1. K2AgRhI6 in P-3m1: DFT-HSE06 calculated smallest direct gap 1.76 eV, calculated energy gap including spin-orbit interaction 1.57 eV
2. NiYC2 in Amm2, No. 38: DFT-PBEsol E_form -0.4 eV atom⁻¹
3. Al2(CN2)3 in R-3c: a fit to the RPA's screening (on r2SCAN's bands) screening parameter 1.38 Å⁻¹
4. chalcopyrite copper gallium telluride, temperature: 300: DFT-PBEsol lattice thermal conductivity κl parallel to c at T = 300 K from Boltzmann transport calculations with the PBEsol functional 12.84 W/m-K; vs experimental value: thermal conductivity 0.064 W/(cm K) (chalcopyrite)